## Mg5Ga2 (Ibam), (010) surface, outermost layer half a layer of Mg, subsurface Mg and Ga
r²SCAN results
outer atoms move out from slab middle (Mg): -0.15 Å

## tetragonal SrTiO3, interstitial F diffusion, +1 charge state
HSE results
remark: r2SCAN's barrier changed by +0.56 eV from the smaller supercell to the larger, so it may not be converged in the cell's size; At the highest saddle the closed shell isn't the lowest electronic state
migration barrier (in all three dimensions): 2.56 eV

## wurtzite BeO (P6_3mc), O vacancy (VO)
HSE results
remark: some electrons of v_O(-4) may be the host's own; v_O(-4) has rearranged away from the named sites; v_O(-4) may not be converged; the host may rearrange around v_O(-4)
net spin moment (charge -4): 0 μB

## Nb3Si (I-4), (100) surface, outermost layer Nb, subsurface Si
r²SCAN results
outer atoms move out from slab middle (Nb): -0.28 Å